wurtzite gallium mononitride (space group P63mc), defect pair of a Be dopant on a Ga site and a N-site vacancy, charge 0, C3v symmetry, local vibrational mode: the 3rd highest of 3, in a phonon gap by DFT-r2SCAN → KE(defect Be)/KE(mode) 0.68, KE(N)/KE(mode) for N at 1.71 Å from defect Be (maximum over 3 such atoms) 0.06, kinetic energy distribution (KED) fraction for the 2nd most contributing of 3 N atoms located 1.71 Å from the defect Be 0.05, kinetic energy distribution (KED) fraction for the 3rd most contributing of 3 N atoms located 1.71 Å from the defect Be 0.04, vibration angle of the defect's Be atom with respect to the c-axis 2 degrees
the reaction CHC* → C2* + H* on Ru/Si-terminated CsCl-type RuSi(110) precovered with 14.4 Si per nm², 0.97 nm² cell by harmonic transition-state theory on rev-vdW-DF2 (remark: this method missed its lab check on clean surfaces' barriers; the surface itself rearranges; the barrier may be too high, as the path starts above the reactants' lowest state) → log10 of the reverse rate constant in s⁻¹ at 300 °C, per site at unit coverages 2.4
Ru (space group P63/mmc), cleavage through a sheet of W on Ru sites in the (0001) plane, 3.95 W per nm² or 1 per 4 primitive cells of the plane, neutral cell, cut between atomic planes 2.13 Å apart by DFT-r2SCAN (remark: this method missed its lab check) → segregation energy per W atom from the bulk to the relaxed fracture surface (negative for an embrittler) 0.19 eV, relative change in relaxed work of separation with respect to the pure crystal 2.1 %
reaction Rh(acac)3* → Rh(acac)2* + acac* on Rh(111) precovered with 0.6 acac per nm², 1.57 nm² cell, acac: acetylacetonate by harmonic transition-state theory on rev-vdW-DF2 (remark: this method missed its lab check on clean surfaces' barriers; any barrier to entering the layer is left out; an earlier saddle may be higher; may be too fast, as any rise to the separated fragments isn't counted) → base-10 logarithm of the reaction probability per incident gas molecule at 300 °C, if not blocked by the layer -0.3